Compound, System, Functional, Remark, Thermochemical threshold energy at 0 K [eV]
gas-phase dipolar dissociation e⁻ + MgCl → Mg⁺ + Cl⁻ + e⁻, -, CCSD(T)//ωB97X-D3(BJ), not checked against measurements, 7.30
the gas-phase dissociative electron attachment e⁻ + SnCl2Br → SnCl2 + Br⁻, -, CCSD(T)//ωB97X-D3(BJ), not checked against measurements, -2.00
the gas-phase dissociative ionization e⁻ + Pt(OH) → Pt⁺ + OH + 2 e⁻, -, CCSD(T)//ωB97X-D3(BJ), not checked against measurements, 11.93
formation of the Si(NH₂)₃⁺/H⁻ ion pair in electron collisions with free SiH(NH₂)₃ molecules, -, CCSD(T)//ωB97X-D3(BJ), not checked against measurements, 8.70
the gas-phase dissociative ionization e⁻ + MoCl4(OtBu) → MoCl4 + OtBu⁺ (rearranged) + 2 e⁻, -, PBE0-D3(BJ)//ωB97X-D3(BJ), not checked against measurements, 8.31
the gas-phase ion-pair formation e⁻ + V(OH)4 → V(OH)3⁺ + OH⁻ + e⁻, -, B2GP-PLYP-D3(BJ)//ωB97X-D3(BJ), not checked against measurements, 9.65
gas-phase ion-pair formation e⁻ + IrCp(CO)(NMe3) → IrCp(NMe3)⁻ (rearranged) + CO⁺ + e⁻, -, ωB97M-V//ωB97X-D3(BJ), not checked against measurements, 16.83
gas-phase dissociative ionization e⁻ + CH2C≡CH → C2H + CH2⁺ + 2 e⁻, parent molecule: propargyl radical, ωB97M-V//ωB97X-D3(BJ), not checked against measurements, 16.72
the gas-phase dissociative electron attachment e⁻ + IrH2F → IrHF + H⁻, -, B2GP-PLYP-D3(BJ)//ωB97X-D3(BJ), not checked against measurements; a ground state's spin is unsure, 2.61
gas-phase dissociative ionization e⁻ + CNMe → CN⁺ + CH3 + 2 e⁻, parent molecule: methyl isocyanide, B2GP-PLYP-D3(BJ)//ωB97X-D3(BJ), this method's mean absolute error is over its lab check's limit, 18.32
ion-pair process e⁻ + WOCl₄(OH₂) → [WOCl₄]⁻ + [H₂O]⁺ + e⁻ (gas phase), -, r2SCAN-D4//ωB97X-D3(BJ), not checked against measurements, 9.60
gas-phase dissociative electron attachment e⁻ + Sb(SiMe3) → Sb + SiMe3⁻, -, CCSD(T)//ωB97X-D3(BJ), not checked against measurements, 1.29
gas-phase dissociative electron attachment e⁻ + AsEt2 → AsEt + C2H5⁻, -, CCSD(T)//ωB97X-D3(BJ), not checked against measurements, 2.62
the gas-phase dissociative ionization e⁻ + Zn(O2CH) → Zn + O2CH⁺ (rearranged) + 2 e⁻, -, ωB97M-V//ωB97X-D3(BJ), not checked against measurements, 9.61
dissociative electron attachment to gas-phase GeH₂(NH₃) producing GeH₂⁻ and NH₃, -, B2GP-PLYP-D3(BJ)//ωB97X-D3(BJ), not checked against measurements, -0.11
dissociative electron attachment to gas-phase SiF₃Br yielding F⁻ and SiF₂Br, -, ωB97M-V//ωB97X-D3(BJ), not checked against measurements, 3.50
the gas-phase dissociative ionization e⁻ + C2H3 → CH2⁺ + CH + 2 e⁻, parent molecule: vinyl radical, PBE0-D3(BJ)//ωB97X-D3(BJ), not checked against measurements, 17.65
gas-phase reaction e + GeF₂Br → GeFBr + F⁺ + 2e, -, r2SCAN-D4//ωB97X-D3(BJ), not checked against measurements, 20.82
gas-phase dissociative ionization e⁻ + Sn(OH)(Me-amd) → Sn(Me-amd)⁺ + OH + 2 e⁻, "Me-amd: N,N'-dimethylacetamidinato", B2GP-PLYP-D3(BJ)//ωB97X-D3(BJ), not checked against measurements, 9.51
gas-phase ion-pair formation e⁻ + Ru(CO)(CNMe) → Ru(CO)⁺ + CNMe⁻ (as loosely held pieces) + e⁻, CNMe: methyl isocyanide, ωB97M-V//ωB97X-D3(BJ), "not checked against measurements; unsure, as CCSD(T) disagrees; a ground state's spin is unsure", 9.13
formation of the HO₂⁺/H⁻ ion pair in electron collisions with free H₂O₂ molecules, parent molecule: hydrogen peroxide, CCSD(T)//ωB97X-D3(BJ), not checked against measurements, 14.25
gas-phase dissociative electron attachment e⁻ + InCl3(thf) → InCl2(thf)⁻ + Cl, thf: tetrahydrofuran, r2SCAN-D4//ωB97X-D3(BJ), not checked against measurements, 1.21
electron ionization of gaseous CoF₂(OH) with neutral loss of CoF₂ to leave OH⁺ and 2 free electrons, -, r2SCAN-D4//ωB97X-D3(BJ), not checked against measurements, 15.71
gas-phase reaction e + NbCl₅(OH₂) → NbCl₄(OH₂) + Cl⁺ + 2e, -, ωB97M-V//ωB97X-D3(BJ), not checked against measurements, 15.70
dissociative electron attachment to gas-phase CH₃CF=CH₂ forming CH₃CCH₂⁻ + F, parent molecule: 2-fluoropropene, B2GP-PLYP-D3(BJ)//ωB97X-D3(BJ), not checked against measurements, 4.69
the gas-phase dissociative ionization e⁻ + V(O)H → VO⁺ + H + 2 e⁻, -, PBE0-D3(BJ)//ωB97X-D3(BJ), not checked against measurements, 9.76
gas-phase dissociative ionization e⁻ + CH2=CMeCOOMe → CH3OCO⁺ + CH3CCH2 + 2 e⁻, parent molecule: methyl methacrylate, B2GP-PLYP-D3(BJ)//ωB97X-D3(BJ), this method's mean absolute error is over its lab check's limit, 11.59
gas-phase dissociative electron attachment e⁻ + Nb(NtBu)H2 → NbH2⁻ + NtBu, -, ωB97M-V//ωB97X-D3(BJ), "not checked against measurements; unsure, as CCSD(T) disagrees", 4.58
the gas-phase ion-pair formation e⁻ + H2O → OH⁻ + H⁺ + e⁻, -, r2SCAN-D4//ωB97X-D3(BJ), not checked against measurements, 16.86
the gas-phase dissociative ionization e⁻ + Se(NH2)(NEtMe) → Se(NEtMe) + NH2⁺ + 2 e⁻, -, B2GP-PLYP-D3(BJ)//ωB97X-D3(BJ), not checked against measurements, 13.19
gas-phase dissociative electron attachment e⁻ + EtCOOH → CH2C(O)OH + CH3⁻, parent molecule: propionic acid, PBE0-D3(BJ)//ωB97X-D3(BJ), not checked against measurements, 3.66
gas-phase reaction e + IrOCl → IrCl + O⁺ + 2e, -, CCSD(T)//ωB97X-D3(BJ), not checked against measurements; some of this molecule's thresholds have a large triples correction; spin-contaminated, 19.00